Calculated properties

amorphous HfO2 with 6.7 OH per nm², HfCl4 adsorbed on a full inhibitor layer of benzenethiol (bound by PhSH + OH* → C6H5S* + H2O; 4.2 per nm²), less one molecule per cell,, 1.19 nm² cell by r2SCAN+rVV10 (remark: not checked against measurements; one patch of a glass that a learned potential made) → ΔE_ads for the molecularly adsorbed state (negative = stable) -1.34 eV
a-Si3N4 with an areal density of 4.3 per nm² for NH2 and 4.3 per nm² for NH, HfCl4 adsorbed on a full inhibitor layer of benzoic acid (bound by PhCOOH + NH2* → C7H5O2* + NH3; 4.3 per nm²), less one molecule per cell,, slab cell with a surface area of 1.16 nm² by optB88-vdW//r2SCAN+rVV10 (remark: not checked against measurements; one patch of a glass that a learned potential made; the slab has a lower form) → ΔE_ads for the molecularly adsorbed state (negative = stable) -0.76 eV
exchange reaction MoO2F2(g) + SiH3N(CH3)2(g) → MoO2(N(CH3)2)F(g) + SiH3F(g) by transition-state theory with Eckart tunneling on ωB97M-V//ωB97X-D3(BJ) (remark: not checked against measurements; overstated, as the saddle lies below the reactants) → log10 k_HPL at 100 °C (k in cm³/molecule/s) -12.6, log10 k_HPL at 200 °C (k in cm³/molecule/s) -13.3, log10 k_HPL at 300 °C (k in cm³/molecule/s) -13.7, log10 k_HPL at 400 °C (k in cm³/molecule/s) -14.0
cubic Y2O3, yttrium-site vacancy paired with substitutional aluminum on the yttrium site, charge -3, C1 symmetry, local vibrational mode: the 2nd highest of 2 found about its light atoms, mostly of atoms other than the defect's Al by PBEsol at r2SCAN's lattice (remark: its lab check passed, but had no case like this) → ν_harm 670 cm^-1
Ge4 Na3 Pt4 [#217], geometry optimized at the r²SCAN level by r2SCAN + Boltzmann transport with a constant relaxation time (remark: this method missed its lab check on Hall coefficients for a constant mean free path) → low-field ordinary Hall constant at 295 K (positive if hole-like) 3.15 ×10⁻¹⁰ m³/C
D022-TiGa3, (111) single crystal, transport along [1-10], fully diffuse surface scattering (p = 0) by r2SCAN + a Boltzmann size-effect model (remark: not checked against measurements; its bulk resistivity comes from a calculation that missed its lab check) → line resistivity at 295 K (5 nm CD, aspect ratio 1) 28.1 micro-ohm cm, line resistivity at 295 K (10 nm CD, aspect ratio 1) 19.9 micro-ohm cm, line resistivity at 295 K (20 nm CD, aspect ratio 1) 15.6 micro-ohm cm
Ga1 In1 O4 Zn1 [#10], substitutional technetium on the gallium site, ordered cations, spin moment of 3 μB in the +1 charge state and 4 μB in the 0 charge state by DD-r2SCAN (remark: such values missed their lab check) → relaxation energy in charge state +1, from the equilibrium geometry of charge state 0 1.44 eV, Huang–Rhys S of the final charge state +1 after a vertical transition at the geometry of charge state 0 35, effective phonon energy at charge +1, +1/0 configuration coordinate 38 meV, relaxation energy in charge state 0, from the equilibrium geometry of charge state +1 1.41 eV, Huang–Rhys S of the final charge state 0 after a vertical transition at the geometry of charge state +1 40, effective phonon energy at charge 0, +1/0 configuration coordinate 32 meV
4H-SiC [#186], substitutional phosphorus on the carbon site paired with substitutional oxygen on the carbon site, lowest-energy configuration for each charge state by HSE06 (remark: not checked against measurements) → ΔE_form at ε_vol = -1.5% (hydrostatic), q = +1, E_F at VBM 285 meV, ΔE_form at ε_vol = +1.5% (hydrostatic), q = +1, E_F at VBM -280 meV, ΔE_form (-2% biaxial strain, (001) plane, q = +1, E_F at VBM) 652 meV, ΔE_form (+2% biaxial strain, (001) plane, q = +1, E_F at VBM) -529 meV, change in defect formation energy at -1% strain under uniaxial stress along [100] for charge state +1, most favorable orientation, Fermi level at the VBM 35 meV, change in defect formation energy at +1% strain under uniaxial stress along [100] for charge state +1, most favorable orientation, Fermi level at the VBM -175 meV